Formula, Space group, Case, Method, Result
CaPbSn2O6, Pmm2, -, HSE, calculated lowest direct band-gap energy E_dir 3.916 eV
In4Y2O9, No. 8, +2% isotropic strain within the (001) plane, SOGGA, calculated lowest direct band-gap energy E_dir 1.523 eV
C7H5P, No. 7, -, HSE06+D3, calculated lowest direct band-gap energy E_dir 4.152 eV; directional harmonic mean hole mass ⟨1/mh*⟩⁻¹ 2.795 m0
AlBN2, No. 156, -, GW (G0W0 from PBE), calculated lowest direct band-gap energy E_dir 6.650 eV
HgZnCdMgTe4, No. 25, -, PBEsol+D3(BJ), calculated lowest direct band-gap energy E_dir 0.981 eV
ordered MgS0.125Se0.875, No. 156, -1.5% isotropic strain within the (0001) plane, HSE, calculated lowest direct band-gap energy E_dir 3.707 eV; directional harmonic mean hole mass ⟨1/mh*⟩⁻¹ 0.766 m0; energy difference ΔE with respect to the unstrained lattice 3.162 meV atom⁻¹; mean in-plane stress σ∥ (positive = tensile) -1.338 GPa
SnScBr5, No. 71, -, GGA-PBEsol, calculated lowest direct band-gap energy E_dir 2.173 eV
BiSr2RbO5, No. 71, -, WC, calculated lowest direct band-gap energy E_dir 1.483 eV